{"formula": "monoclinic ZrO2", "sg": "P21/c", "case": "Cl on O's site next to N on O's site, charge +1, spin 1/2, on the O site with 3 Zr at a mean 2.09 Å and the O site with 3 Zr at a mean 2.09 Å, about C1 symmetry, nucleus: O with 3 Zr at 2.10 to 2.13 Å, 2.72 Å from the atom with the most spin", "xc": "r2SCAN on HSE06 geometries", "remark": "this charge is never the stable one", "quadrupole coupling eQVzz/h of ¹⁷O [MHz]": 1.44, "net spin on the atom (in its Voronoi cell) [electrons]": 0.043}
{"formula": "monoclinic hafnium oxide", "sg": "#14", "case": "complex formed by a substitutional Zr impurity at the Hf site and a substitutional Si impurity at the Hf site, charge +1, spin 1/2, about C1 symmetry, nucleus: O with 3 Hf at 2.04 to 2.14 Å, 2.7 Å from the atom with the most spin", "xc": "r2SCAN on HSE06 geometries", "quadrupole coupling eQVzz/h of ¹⁷O [MHz]": 0.38, "net spin on the atom (in its Voronoi cell) [electrons]": 0.039}
{"formula": "α-alumina", "sg": "#167", "case": "complex formed by a substitutional Mg impurity at the Al site and a substitutional Cl impurity at the O site, charge +1, spin 1/2, about C1 symmetry, nucleus: O with 3 Al at 1.86 to 2.02 Å, with the most spin", "xc": "r2SCAN on HSE06 geometries", "remark": "this charge is never the stable one", "quadrupole coupling eQVzz/h of ¹⁷O [MHz]": -9.06, "net spin on the atom (in its Voronoi cell) [electrons]": 0.586}